Calculated properties

intermetallic Hf₇ZrAl₄ (space group Cm) was studied in AM05 (remark: doubtful: it includes the strain energy of another functional's geometry), where its enthalpy of mixing ΔH_mix from the P6̄2m end members Zr₂Al and Hf₂Al equals 2.821 meV atom⁻¹.